Simulation summary

1. Ni(111) at a terrace loading of 1.2 I/nm², etch step *NiI + *I → NiI2(g) (the Ni is an adatom, and takes I from the terrace), 0.83 nm² slab cell: r2SCAN+rVV10 Bader charge on the reacting I atom in the transition state -0.29 e